Simulation summary

Within RPBE//r2SCAN+rVV10, the reaction O-InMe2* + OH → O-InMe(OH)* + Me (ligand's substitution by a radical; following O-H* + InMe3 → O-InMe2* + CH4; the grafted In is bonded to one O and one OH of the surface) on hydroxylated bixbyite In2O3(111), with 3.4 bridging OH per nm² (1.78 nm² cell) (remark: not checked against measurements) is found to have a ΔE_rxn from the separated reactants to the separated products, at the most favourable site found of -1.53 eV and a product-complex energy relative to the separated reactants (products adsorbed, not yet desorbed) of -1.17 eV. Within rev-vdW-DF2, N2H4* → 2 NH2* on Ru(10-15) with 1.8 EtCp/nm² preadsorbed (1.69 nm² of surface per periodic cell) (remark: not checked against measurements) is found to have a reaction energy with each species adsorbed separately of -2.69 eV. Within rev-vdW-DF2, the reaction CNH2* → NH2* + C* on Sc/Si-terminated ScSi(010) (axes c < a < b) (remark: not checked against measurements) is found to have a reaction energy with each species adsorbed separately of -0.86 eV. Within rev-vdW-DF2, the reaction Cu(acac)2* → Cu(CH3C(O)CHC(CH2)O)(acac)* + H* on Al/Cu-terminated θ-CuAl2(101) (acac: acetylacetonate) (remark: this method puts whole depositions too far uphill) is found to have a reaction energy with each species adsorbed separately of 0.23 eV. Within r2SCAN+rVV10//rev-vdW-DF2, Rh(CH2CHCH)(ads) → Rh(ads) + CH2CHCH(ads) on Rh(100) (remark: this method puts whole depositions too far uphill) is found to have a reaction energy with each species adsorbed separately of -0.15 eV. Within rev-vdW-DF2, CHNH2* dissociation to CNH2* + H* on the (110) face of Al-terminated D0₂₃ (ZrAl3-type) ZrAl3 (remark: not checked against measurements) is found to have a reaction energy with each species adsorbed separately of 0.19 eV. Within HSE06-D3(BJ)//r2SCAN+rVV10, the etch step *Ti + *OH + HCl(g) → *Ti-Cl + H2O(g) (HCl turning OH into H2O; once the site has reacted with 1 HCl) on clean (001) surface of anatase TiO2 (simulation cell with a 1.28 nm² cross-section parallel to the surface) (remark: not checked against measurements; other bonds change too; the surface is metastable, as it has a lower form) is found to have a final-state energy before desorption, relative to the separated reactants of -2.31 eV. Within optB88-vdW//rev-vdW-DF2, the elementary step SiH2I2* → SiHI2* + H* on RuSi(110) (CsCl structure, Ru/Si termination) precovered with 14.4 Si nm⁻² (0.97 nm² of surface per periodic cell) (remark: not checked against measurements; the surface itself rearranges) is found to have a reaction energy with each species adsorbed separately of -0.74 eV. the reaction C2* → 2 C* on Al/Cu-terminated η2-CuAl(001) (axes b < c < a) was studied in r2SCAN+rVV10//rev-vdW-DF2 (remark: not checked against measurements), where its reaction energy with each species adsorbed separately equals 1.14 eV. Within optB88-vdW//rev-vdW-DF2, the reaction Si2H6* → 2 SiH3* on Si-terminated tetragonal MoSi2(112) precovered with 5.6 I per nm² (1.24 nm² cell) (remark: not checked against measurements; the surface itself rearranges; the search may have missed a lower arrangement of the layer) is found to have a reaction energy with each species adsorbed separately of 0.26 eV. HCOOH* dissociation to HCOO* + H* on CH2CHCH2/Ir(111) with 2.9 CH2CHCH2 species/nm² (1.03 nm² of surface per periodic cell) was studied in optB88-vdW//rev-vdW-DF2 (remark: not checked against measurements), where its reaction energy with each species adsorbed separately equals -0.69 eV. Within rev-vdW-DF2//r2SCAN+rVV10, the etch step (*Ge)(*GeF)2GeF + HCl(g) → (*Ge)(*GeF)GeClF + *GeHF (HCl breaking the Ge-Ge chain bond) on Ge(110), with one F on each top Ge atom (1.36 nm² cell) (remark: not checked against measurements; other bonds change too) is found to have a net energy change from non-interacting reactants to product at the preferred site among those tested of 0.35 eV. SiH3CH3(ads) → CH3(ads) + SiH3(ads) on the Si-terminated (111) surface of CoSi2 at a CH2CHCH2 precoverage of 6.3 nm⁻² (1.12 nm² of surface per periodic cell) was studied in rev-vdW-DF2 (remark: not checked against measurements; the surface itself rearranges; the layer rearranges into a higher form than its reference, and a lower one may exist; the search may have missed a lower arrangement of the layer), where its reaction energy with each species adsorbed separately equals 0.97 eV. Within rev-vdW-DF2, scission of surface-bound Hf(CH2)(CH3) into surface-bound Hf(CH3) and CH2 on the Hf/N termination of HfN(100) (remark: this method puts whole depositions too far uphill) is found to have a reaction energy with each species adsorbed separately of 1.52 eV. Si3H8* → SiH3SiH2SiH2* + H* on Co/Si-terminated CoSi(100) with 0.6 iPr-dad per nm² (1.56 nm² cell, iPr-dad: 1,4-diisopropyl-1,4-diazabutadiene) was studied in rev-vdW-DF2 (remark: not checked against measurements; an adsorbate has partly split; an adsorbed state may be short-lived; it may split as it lands), where its reaction energy with each species adsorbed separately equals -0.52 eV. Within RPBE//rev-vdW-DF2, SiH2F2(ads) → SiHF2(ads) + H(ads) on Si-terminated Mo5Si3(110) (remark: not checked against measurements) is found to have a reaction energy with each species adsorbed separately of -0.68 eV. Within optB88-vdW//rev-vdW-DF2, SiCl3I* dissociation to SiCl2I* and Cl* on NiSi(010) with mixed Ni/Si termination (indexed with b < a < c) (remark: not checked against measurements) is found to have a reaction energy with each species adsorbed separately of -1.30 eV. The reaction Si-O + HCl → Si-Cl + H-O of one molecule with one Si-O bond in amorphous SiO2 (low density) (single typical site: bond length 1.62 Å, Si under attack with 4 O neighbors, departing O with 2 Si neighbors and a bond angle of 129°) was studied in PBE0-D3(BJ) on r2SCAN+rVV10 geometries (remark: the same calculation in r2SCAN+rVV10 missed its lab check on reaction energies; the glass is a bond-switching model), where its reaction energy relative to the gas-phase molecule and the pristine glass (negative = exothermic) equals 0.99 eV. Hacac(ads) → acac(ads) + H(ads) on RuAl(110) with mixed Al/Ru termination (Hacac: acetylacetone (enol), acac: acetylacetonate) was studied in RPBE//rev-vdW-DF2 (remark: not checked against measurements), where its reaction energy with each species adsorbed separately equals -0.75 eV. The reaction Ge-Se + HCl → Ge-Cl + H-Se of one molecule with one Ge-Se bond in GeSe2 in non-crystalline form (single typical site: bond length 2.35 Å, Ge under attack with 4 Se neighbors, departing Se with 2 Ge neighbors and a bond angle of 107°) was studied in r2SCAN+rVV10 (remark: this method missed its lab check on reaction energies; a learned potential made the glass), where its reaction energy relative to the gas-phase molecule and the pristine glass (negative = exothermic) equals 0.40 eV. Within RPBE//rev-vdW-DF2, the reaction NiH(tmeda)Cl* + H* → Ni(tmeda)Cl* + H2* on Al-terminated Ni2Al3(10-11) (tmeda: tetramethylethylenediamine) (remark: this method puts whole depositions too far uphill) is found to have a reaction energy with each species adsorbed separately of 0.61 eV. The etch step (*Si)(*SiH)2Si(OH) + H2O2(g) → (*Si)(*SiH)Si(OH)2 + *SiH(OH) (H2O2 breaking the Si-Si chain bond) on Si(110), with one H on each top Si atom (1.25 nm² cell) was studied in HSE06-D3(BJ)//r2SCAN+rVV10 (remark: not checked against measurements), where its relative energy of the product (separated reactants = 0) equals -4.00 eV. The reaction O-H* + HfCp(NMe2)3 → O-Hf(C5H5)(NMe2)2* + HNMe2 (first ligand exchange) on OH-terminated amorphous HfO2 (6.7 OH nm⁻²) (calculated in a cell of 1.19 square nanometers) was studied in RPBE//r2SCAN+rVV10 (remark: not checked against measurements; one patch of a glass that a learned potential made), where its E_rxn (non-interacting reactants to non-interacting products) equals -0.60 eV, its reaction energy ΔE from non-interacting reactants to adsorbed products, desorption not included equals 0.38 eV and its energy required to desorb the gaseous product equals -0.98 eV. Within rev-vdW-DF2, the reaction Ta(CH3)(NH3)Cl2* → Ta(CH3)Cl2* + NH3* on N-terminated ε-TaN(10-11) (remark: this method puts whole depositions too far uphill) is found to have a reaction energy with each species adsorbed separately of -0.54 eV.